Computed values

Task: estimate the B2GP-PLYP-D3(BJ)//ωB97X-D3(BJ) result for Cl-atom loss on electron ionization of gaseous Te(SiH3)Cl (products: Te(SiH3)⁺ + Cl + 2 e⁻) (remark: not checked against measurements).
Answer: thermochemical threshold at 0 K 10.91 eV

Q: What does r2SCAN+rVV10 give for a polar Pca2_1 Hf0.5Zr0.5O2(001) slab between the (110) faces of two molybdenum electrodes shorted together (4 cation planes thick, ordered alloy, bcc Mo strained to fit the film, abrupt single-domain model, polarization counted from cubic fluorite, at the interface that the polarization points toward) (remark: not checked against measurements; the film reconstructed here)?
A: The area-normalised count of contacts from film oxygen to electrode molybdenum is 11.4 per nm², the smallest interatomic separation between film-side O and electrode-side Mo is 2.11 Å, the average length of interfacial contacts between O atoms of the film and Mo atoms of the electrode is 2.17 Å, the area-normalised count of contacts from film hafnium to electrode molybdenum is 13.9 per nm², the smallest interatomic separation between film-side Hf and electrode-side Mo is 2.79 Å and the average length of interfacial contacts between Hf atoms of the film and Mo atoms of the electrode is 3.28 Å.

Q: What does rev-vdW-DF2 give for SiH3Cl(ads) → SiH3(ads) + Cl(ads) on Si-terminated tetragonal WSi2(112) (remark: this method missed its lab check)?
A: The activation energy from the adsorbed reactant is 0.27 eV and the energy of the activated complex relative to the reactant in the gas phase is -0.07 eV.

Task: estimate the harmonic transition-state theory on RPBE//rev-vdW-DF2 result for the reaction SiH3OC(CH3)(CHC(CH3)(O))* → SiH2OC(CH3)(CHC(CH3)(O))* + H* on Ni/Si-terminated NiSi(111) (remark: a lower, chelated state may have been missed; the barrier may be too low, as DFT didn't follow the whole path).
Answer: decadic logarithm of the forward rate coefficient in s⁻¹ at 200 °C 10.2, decadic logarithm of the forward rate coefficient in s⁻¹ at 300 °C 10.5 and decadic logarithm of the forward rate coefficient in s⁻¹ at 400 °C 10.8

Task: estimate the r2SCAN+rVV10 result for cerium-substituted ZrO2 in the antipolar Pbca structure with a dopant cation fraction of 12.5% and plane-by-plane filling of contiguous cation planes normal to the polar cell's b axis (Zr28Ce4O64 supercell, zero stress).
Answer: crystal volume per cation-sublattice site 34.60 Å³

Q: What does B3LYP-D4/C-PCM give for the first intermediate in the aqueous cleavage of the In-As bond of In(OH)2(H2O)-AsH2 (a cluster model of InAs) by water (helped by NH3) (3 further explicit waters, etchant at 1 mol/L, a path on which the metal first binds the new group; at this point: with the bond whole and a new group other than water on the metal)?
A: The In–As distance to the leaving group is 2.590 Å, the new In–N bond length is 2.266 Å and the ∠(new bond, bond to LG) is 116 degrees.

Task: estimate the RPBE result for a •C≡C3 dangling-bond defect centered on a top-layer Si site near the SiO2/4H-SiC{0001} interface (model 4) (0.9 Å into the 4H-SiC from interface 1, the Si face, (0001), of 4H-SiC against SiO2, total charge 0, reaction: C• + H2 → C-H + H) (remark: one path at one site in one model; the same calculation in HSE06 missed its lab check).
Answer: activation barrier in the forward direction 0.60 eV, E_TS − E_FS 0.07 eV and total-energy change from initial to final state 0.53 eV

Task: estimate the optB88-vdW//rev-vdW-DF2 result for CH2NH2(a) → CH2NH(a) + H(a) on the W(110) facet (remark: the same calculation in rev-vdW-DF2 missed its lab check).
Answer: activation energy from the adsorbed reactant 1.03 eV